Calculations on a (10-10)-oriented surface of In2GaN3 (P-3m1) (8.3 Å film) with TASK yield a work function Φ of 5.07 eV.
Calculations on Fe2Pd3Ni (C2/m) with GGA-PBEsol yield a polycrystalline longitudinal sound velocity of 5.457 km s⁻¹, a polycrystalline shear wave velocity of 2.845 km s⁻¹ and an elastic Debye temperature θD of 402.6 K.
With r2SCAN+rVV10, we obtain for the (110) surface of TiRu2Al (P4/mmm) (8.5 Å film) a work function Φ of 4.67 eV.
Calculations on the neutral Ac vacancy in K2AcLaS4 (P2/m) (32-atom cell) with GGA-PBEsol yield a computed maximum bandgap in the neighbourhood of the Fermi energy of 2.587 eV and a computed energy of the lowest unoccupied state relative to the highest occupied state of 0.000 eV.
With r²SCAN, we obtain for Ga substituting for Pt in SrPtZn (Pnma) (1 in 8) a unit-cell edge length a of 7.465 angstrom, a b of 4.534 angstrom, a unit-cell parameter c of 7.796 angstrom, a mean dopant–neighbour distance over the 4 closest atoms of 2.731 angstrom and a relative variation of the volume per atom of 1.133 %.
Calculations on neutral antisite Cu on the Pt sublattice (6-fold site) in Ca3Pt7Cu2 (C2/m) (36-atom cell) with HSE yield a mean density of states in a window of roughly ±0.4 eV centred on EF of 0.359 states/eV per atom.
With r²SCAN, we obtain for Ti substituting for Al in G-phase MnAl12 (1 in 24) a mean density of states in a window of roughly ±0.4 eV centred on EF of 0.374 states/eV per atom.
Calculations on a (10-11)-oriented surface of LaY4 (R-3m) (9.2 Å film) with r2SCAN+SOC yield a mean density of states in a window of roughly ±0.2 eV centred on EF of 1.885 states/eV per atom.